DFT results

Task: estimate the r2SCAN+rVV10 result for a free-standing (101) film of 8 cation layers cut from polar orthorhombic (Pca21) Hf0.5Zr0.5O2 (polar axis c, Hf and Zr in alternate planes, 1×2 cell, with 1 × (O²⁻ added on the positive face and O²⁻ taken off on the negative face) per 74 Å² cell) (remark: not checked against measurements).
Answer: cation layer 7–8 spacing (numbering from the +P face) 1.666 Å